First-principles data

K2SrCdCl6 (Fm-3m) by optB88-vdW -> calculated band gap 4.02 eV
KClF6 (R-3), +2.25% uniaxial strain along [11-20], other dimensions held by HISS -> calculated band gap 4.87 eV
beta-Li3Sb by HSE06 hybrid DFT -> calculated band gap 1.20 eV; vs measured: band gap = 1.25 eV (β)
RhCd2 (P4/mmm) by HSE03 -> calculated band gap 0.00 eV
Ca2In (I4/mmm) by optB88-vdW -> calculated band gap 0.00 eV
NbWV2Si4 (Pmm2), on the lattice of NbWTi2Si4 by HSE06 hybrid DFT -> calculated band gap 0.00 eV
CdTe by r2SCAN meta-GGA -> calculated band gap 1.17 eV; vs measured: band gap = 1.45 eV (cubic)
YAgAl (P-62m) by HSE06 hybrid DFT -> calculated band gap 0.00 eV
Pb4HgS3Se2 (I4mm) by HSE06 hybrid DFT -> calculated band gap 0.00 eV
Nb3VC2Si2 (Pm) by HSE06 hybrid DFT -> calculated band gap 0.00 eV
MoSeTe (R3m), -3% biaxial strain in the (0001) plane by HSE06 hybrid DFT -> calculated band gap 1.24 eV
Cs4ClBr3 (Pm-3m), on the lattice of Fr4ClBr3 by HSE06 hybrid DFT -> calculated band gap 5.40 eV
KCd2BO3BrCl (R3), on the lattice of RbCd2BO3BrCl by Hartree-Fock -> calculated band gap 11.00 eV
SrLi2GeS2Se2 (C2), -2% biaxial strain in the (001) plane by r2SCAN meta-GGA -> calculated band gap 2.04 eV
YSc3Al4Pb4 (Cm), on the lattice of YSc3Al4Ge4 by DFT (PBEsol) -> calculated band gap 0.00 eV
scheelite-type CaWO4 by ωB97X -> calculated band gap 11.08 eV
MoN (P63/mmc), at 6 GPa by HSE06 hybrid DFT -> calculated band gap 0.00 eV; vs measured: MoN (phase not stated) at ambient pressure: band gap = 0 eV (a metal, no gap)
NbMoRu (P4/nmm) by MS-B86bl -> calculated band gap 0.00 eV
Li2HgSiSe4 (I-42m) by r2SCAN50 -> calculated band gap 4.52 eV
MgCdSe2 (R3m), -3.6% uniaxial strain along [0001], other dimensions held by B3LYP -> calculated band gap 2.72 eV
GdGa3O6 (R3), +1.2% uniaxial strain along [0001] by PBEsol+SOC -> calculated band gap 2.62 eV
La2Br4ICl (Amm2), +3.6% shear strain between [010] and [100] by rVV10 -> calculated band gap 2.41 eV
BaSrFe2C6 (Fm-3m) by DFT (PBEsol) -> calculated band gap 0.00 eV
TiAl2 (P21/m) by HSE06 hybrid DFT -> calculated band gap 0.00 eV
CsCdP (P63/mmc) by HSE06 hybrid DFT -> calculated band gap 0.89 eV
Cu3AgGe2S4Te2 (P1) by DFT (PBEsol) (remark: doubtful: the gap is so narrow that the bands may be crossed or inverted) -> calculated band gap 0.10 eV
PbAl2HfSe6 (R-3) by DD-r2SCANH -> calculated band gap 2.30 eV
BaCaScNbO6 (F-43m) by HSE06 hybrid DFT -> calculated band gap 4.25 eV
Pb3SnS4 (R-3m), at 2 GPa by evGW@r2SCAN -> calculated band gap 0.33 eV
SrAlSi (Cmcm) by revTPSS -> calculated band gap 0.00 eV; vs measured: SrAlSi (phase not stated): band gap = 0 eV (a metal, no gap)
K2PtSb2 (Cmcm) by optPBE-vdW -> calculated band gap 0.21 eV
Fr2MgH4 (I4/mmm) by DD-r2SCANH -> calculated band gap 4.87 eV